Simulation summary

crystal; symmetry; system; theory; remark; CBM effective mass [m0]; experiment
Dy2GeI2; R-3m; -; r²SCAN, without spin-orbit coupling; -; 0.32; -
thortveitite-type In₂Ge₂O₇; C2/m, #12; -; HSE06 with spin-orbit coupling where it matters, over all directions; -; 0.29; -
tetragonal Ba₂HfS₄; I4/mmm, #139; -; HSE06 with spin-orbit coupling where it matters, over all directions; -; 0.29; -
monoclinic Gd₂MoO₆; C2/c, #15; -; HSE06 with spin-orbit coupling where it matters, over all directions; without spin-orbit coupling; 10.57; -
orthorhombic ZrNbO₄F; Pmma, #51; -; r²SCAN; -; 0.55; -
rhombohedral CdGaSbTe; R3m, #160; carriers: electrons; HSE06 with spin-orbit coupling where it matters, over all directions; -; 0.04; -
alpha-SnS; Pnma, #62; -; HSE06 with spin-orbit coupling where it matters; -; 0.25; electron mass 0.45 m_e (orthorhombic, density-of-states)
InCl2; Pnna; -; r²SCAN; -; 1.48; -
MgAl2Te2S2; R-3m; -; r²SCAN+rVV10, without spin-orbit coupling, over all directions; -; 0.37; -
trigonal CaGaGeH; P3m1, #156; -; HSE06 with spin-orbit coupling where it matters, over all directions; -; 0.27; -
AgZn2InS4; I-4; -; HSE06 with spin-orbit coupling where it matters, over all directions; -; 0.20; -
monoclinic TlIn₅S₆; P2₁/m, #11; -; HSE06 with spin-orbit coupling where it matters, over all directions; -; 0.42; -
orthorhombic BaIn₄Te₇; Pmn2₁, #31; -; r²SCAN+rVV10, without spin-orbit coupling, over all directions; -; 0.38; -
rhombohedral HgGa₄As₄S; R3m, #160; -; r²SCAN+rVV10, without spin-orbit coupling, over all directions; -; 0.06; -
Cd2TeS; P-4m2; -; r²SCAN+rVV10, without spin-orbit coupling, over all directions; -; 0.12; -
chromatite (CaCrO₄); -; -; r²SCAN, without spin-orbit coupling, over all directions; -; 1.47; -
CaAs2O6; P-31m; -; r²SCAN, without spin-orbit coupling, over all directions; -; 0.49; -
orthorhombic GaAlO₃; Pna2₁, #33; -; r²SCAN; -; 0.34; -
orthorhombic K₂SnTe₂; Cmc2₁, #36; -; r²SCAN+rVV10; -; 0.47; -
AgMg2GaTe4; I-42m; -; HSE06 with spin-orbit coupling where it matters, over all directions; -; 0.19; -
xenotime YPO₄; -; -; r²SCAN; -; 1.87; -
tetragonal PbAl₂S₄; I422, #97; -; HSE06 with spin-orbit coupling where it matters, over all directions; -; 0.31; -
orthorhombic MgGeN₂; Pna2₁, #33; -; HSE06 with spin-orbit coupling where it matters, over all directions; -; 0.27; -
orthorhombic AlNbO₄; Cmmm, #65; -; r²SCAN; -; 1.03; -